With r2SCAN+SOC, we obtain for TaTiC [P31m] an E_f of -0.7 eV atom⁻¹. With r2SCAN+rVV10, we obtain for NbTiGe [I4/mmm] a V/N of 16 Å³/atom. Calculations on Sc3GaO [Pmmm] with optB88-vdW (remark: doubtful: it includes the strain energy of another functional's geometry) yield an E_f of -1.6 eV atom⁻¹. With DFT-HSE06, we obtain for BaSrIrGa [R3m] a V/N of 35 Å³/atom. With vdW-DF-cx, we obtain for LaAuAl [P-62m] (remark: doubtful: it includes the strain energy of another functional's geometry) an E_f of -0.7 eV atom⁻¹. With DFT-r2SCAN, we obtain for ZrPdGa [P-6m2] (on the lattice of NbPdGa) an electrical resistivity at 300 K of 25 micro-ohm cm. Calculations on Li4SnSiS6 [Cm] with r2SCAN+SOC (remark: doubtful) yield a reciprocal of the direction-averaged inverse hole effective mass of 1.544 m_e. Calculations on GdGa3O6 [R3] with r2SCANh yield a computed band gap of 4.5 eV.